Calculated properties

Calculations on a film, in (0001) orientation, of Fe2Co3 (approximately 10 Å thick, {111} in cubic notation) with PBEsol+DMFT (remark: not the ground state) yield a largest screened d-shell local moment in the paramagnetic phase of 1.903 μ_B, a maximum equal-time d-shell moment of 2.459 μ_B and a quasiparticle mass enhancement of 2.978. With PBEsol+DMFT, we obtain for the (10-10) NbWMn4 surface (P-3m1, No. 164) (4.1 Å thick film) a largest screened d-shell local moment in the paramagnetic phase of 3.132 μ_B and a maximum equal-time d-shell moment of 3.397 μ_B. Calculations on a neutral nickel vacancy defect (Vac_Ni) in Pd4NiAlP (P4/mmm, No. 123) (28-atom simulation cell) with PBEsol+DMFT yield a largest screened d-shell local moment in the paramagnetic phase of 0.089 μ_B and a maximum equal-time d-shell moment of 0.989 μ_B. Calculations on the (010) MnCoB2 surface (Pmc21, No. 26) (7.9 Å thick film) with PBEsol+DMFT yield a largest screened d-shell local moment in the paramagnetic phase of 3.521 μ_B and a maximum equal-time d-shell moment of 3.689 μ_B. With PBEsol+DMFT, we obtain for TbFe4Al8 (I4/mmm, No. 139) a largest screened d-shell local moment in the paramagnetic phase of 0.944 μ_B and a maximum equal-time d-shell moment of 1.902 μ_B. With PBEsol+DMFT, we obtain for the (110) Zr2MnRh surface (P4/mmm, No. 123) (4.5 Å thick film) a largest screened d-shell local moment in the paramagnetic phase of 0.533 μ_B, a maximum equal-time d-shell moment of 2.072 μ_B and a quasiparticle mass enhancement of 1.224. Calculations on a lanthanum-on-lutetium substitution (La_Lu) in LuMoO4 (C2/c, No. 15) (1 in every 4 substituted) with PBEsol+DMFT yield a largest screened d-shell local moment in the paramagnetic phase of 0.857 μ_B and a maximum equal-time d-shell moment of 1.641 μ_B. With PBEsol+DMFT, we obtain for Cr3Ni12Zn (P4/mmm, No. 123) a largest screened d-shell local moment in the paramagnetic phase of 3.048 μ_B and a maximum equal-time d-shell moment of 3.422 μ_B. With PBEsol+DMFT, we obtain for VSe2 (Cmce, No. 64) a largest screened d-shell local moment in the paramagnetic phase of 0.650 μ_B, a maximum equal-time d-shell moment of 1.889 μ_B and a quasiparticle mass enhancement of 1.693. With PBEsol+DMFT, we obtain for Cr substituting for Fe (site 1 of 3) in Fe6Pt3PdNi2 (P4/mmm) (16.7% Cr) a largest screened d-shell local moment in the paramagnetic phase of 2.562 μ_B and a maximum equal-time d-shell moment of 2.788 μ_B. With PBEsol+DMFT, we obtain for CaCdFe2Ge4O12 (C2, No. 5) a largest screened d-shell local moment in the paramagnetic phase of 3.859 μ_B and a maximum equal-time d-shell moment of 3.878 μ_B. With PBEsol+DMFT, we obtain for a tantalum-on-niobium substitution (Ta_Nb) in ZrNbRuC (P-6m2, No. 187) (1 in every 8 substituted) a largest screened d-shell local moment in the paramagnetic phase of 0.108 μ_B and a maximum equal-time d-shell moment of 1.674 μ_B.